DFT results

Mn-Co-Zn compound MnCo2Zn4 (R-3m) by r2SCAN+rVV10 => density of states within about 0.2 eV of the Fermi level 0.411 states/eV per atom, spin polarisation near the Fermi level -16.75 %, largest spin moment on one atom 3.541 μB
W-Ir-Ni compound W6IrNi (Pm-3) by rev-vdW-DF2 => density of states within about 0.2 eV of the Fermi level 1.195 states/eV per atom